Simulation summary

compound; space group; theory; bulk modulus [GPa]; expt.
Mg2IrO4; #20; r2SCAN; 164; -
In2Ti5N3; R-3m; r2SCAN; 166; -
Y11Ni4Zn9; #65; r2SCAN; 68; -
CuPdSe2; C2/m; r2SCAN; 57; -
Mg2SeS; #166; r2SCAN; 74; -
LuRu3B2; #191; r2SCAN; 243; -
Y4BiTe3; #139; r2SCAN+rVV10; 67; -
α-PbO2; Pbcn; r2SCAN; 125; bulk modulus = 141 GPa (II)
uranyl molybdate; #14; r2SCAN+rVV10; 27; -
Ti3Te2; #139; r2SCAN+D4; 45; -
Ta2WRe; #225; r2SCAN; 281; -
Sc2Hf3N4; #12; r2SCAN; 204; -
MnNi2; P4/mmm; r2SCAN; 176; -
Ba2AlGe2; #12; r2SCAN; 32; -
Hf2ZrGeO8; #121; r2SCAN; 224; -
SmIrIn2; Cmcm; r2SCAN; 100; -